{"compound": "C at the asymmetric 52.2° grain boundary (3 -4 0)/(2 -11 10) (Σ75) in bcc Mo", "system": "lowest arrangement found, 5.37 solute atoms per nm²", "method": "PBEsol", "remark": "not checked against measurements", "average segregation energy per solute atom, referenced to the solute's most stable site in bulk Mo (negative = bound) [eV]": -2.06}